DFT results

Within ωB97M-V/SMD//B3LYP-D4, the first intermediate in the aqueous cleavage of the Si-N bond of SiF₃-N(CH₃)SiH₃ (a cluster model of SiCN) by water (3 further explicit waters, in pure water, associative path; at this point: adduct) is found to have a Si(central)–N(leaving) Wiberg index of 0.77, a central Si atomic charge (IAO) of 1.97 e, an IAO charge on the leaving N of -1.03 e and a Wiberg index of the Si–O bond just formed of 0.55.
the first intermediate of Si-N bond cleavage by OH⁻ in the silicon nitride cluster model SiF₃-NHSiH₃ in aqueous solution (4 further explicit waters, etchant at 1 mol/L, associative path; at this point: adduct) was studied in ωB97M-V/SMD//B3LYP-D4, where its Si(central)–N(leaving) Wiberg index equals 0.72, its central Si atomic charge (IAO) equals 1.95 e, its IAO charge on the leaving N equals -1.19 e and its Wiberg index of the Si–O bond just formed equals 0.70.
the first intermediate in the aqueous cleavage of the Si-N bond of Si(NH2)2(OH)-N(SiH3)2 (a cluster model of silicon nitride) by HF2⁻ with NH4⁺ (3 further explicit waters, etchant at 1 mol/L, its parts already together, associative path; at this point: adduct) was studied in ωB97M-V/SMD//B3LYP-D4, where its Si(central)–N(leaving) Wiberg index equals 0.66, its central Si atomic charge (IAO) equals 1.79 e, its IAO charge on the leaving N equals -1.34 e and its Wiberg index of the Si–F bond just formed equals 0.47.
the third transition state in the aqueous cleavage of the Si-N bond of SiF3-NHSi(NH2)3 (a cluster model of silicon nitride) by HF with H3O⁺ (3 further explicit waters, etchant at 1 mol/L, its parts already together, associative path; at this point: Si-O forms) was studied in ωB97M-V/SMD//B3LYP-D4, where its Si(central)–N(leaving) Wiberg index equals 0.46, its central Si atomic charge (IAO) equals 2.05 e, its IAO charge on the leaving N equals -0.97 e and its Si-O Wiberg bond order (forming bond) equals 0.05.